- Ga$_{6}$N$_{5}$As (space group Cm, No. 8): r2SCAN+SOC electronic density of states near the Fermi level (within about 0.4 eV) 0.035 states/eV per atom
- double perovskite La$_{2}$FeCoO$_{6}$ (space group R$\bar{3}$, No. 148), point defect Sn$_{Co}$, site fraction 1/4: GGA-PBEsol highest spin moment of any atom 3.533 μB
- V$_{4}$O$_{9}$Br (space group Cm, No. 8), pair arrangement: intermediate: PET-OMat-S (machine-learned potential) pair interaction energy (negative = attractive) 0.872 eV
- SrCa$_{2}$Zn$_{3}$ (space group P4/mmm, No. 123), (110) surface, film 5.2 angstroms in thickness: r2SCAN+rVV10 electronic density of states near the Fermi level (within about 0.2 eV) 0.679 states/eV per atom
- Pb$_{2}$STe (space group R3m, No. 160), (11$\bar{2}$0) surface, film 6.4 angstroms in thickness: HSE06 hybrid DFT E$_{surf}$ 0.25 J/m2
- K$_{2}$SnTeO$_{6}$ (space group R3, No. 146), point defect Te$_{i}$[0], 30-atom host supercell: HSE06 hybrid DFT maximum host-atom displacement Δr$_{max}$ 0.822 Å
- Co$_{2}$AsTe$_{2}$, two-dimensional (2D) nanosheet: HSE06 hybrid DFT (remark: doubtful) E$_{vac}$ − E$_{F}$ 5.00 eV
- W2N3, S substituting for N (3-fold site) in a sheet, 1 in 21: HSE06 hybrid DFT (remark: doubtful: the cell isn't fully relaxed) substitution energy E$_{sub}$ -2.28 eV
- Sc2GeSe (space group R-3m), (10-10) surface, 6.6 Å film: BEEF-vdW E$_{vac}$ − E$_{F}$ 4.02 eV
- SrLa$_{5}$Ag$_{6}$, (010)-cut slab, thickness ≈ 8 Å, indexed as {110} in the underlying cubic cell, Cu substituted for the outermost Ag: MS-PBEl E$_{vac}$ − E$_{F}$ 2.59 eV
- Y$_{3}$CuO (space group Cmcm, No. 63), (100) surface, film 7.1 angstroms in thickness: DFT-LDA E$_{vac}$ − E$_{F}$ 3.10 eV
- HgZn$_{2}$SeTe$_{2}$ (space group P3m1, No. 156), point defect Cu$_{i}$[0], 36-atom host supercell: r2SCAN meta-GGA maximum host-atom displacement Δr$_{max}$ 0.607 Å